Calculated properties

formula & case & method & remark & isotropic ²⁷Al HFCC [MHz] & ²⁷Al dipolar hyperfine coupling b (A$_∥$ = a$_{iso}$ + 2b) [MHz] \\
\hline
AlN & defect pair of a substitutional oxygen impurity at the nitrogen site and a substitutional zirconium impurity at the aluminum site, charge 0, spin 1, about Cs symmetry, nucleus: Al with 3 N at 1.88 to 1.93 Å and 1 O at 1.97 Å, 2.76 Å from the atom with the most spin & DD-PBE0 on HSE06 geometries & the ground state is unsure; the isotropic part lacks core polarization & 26.2 & 4.63 \\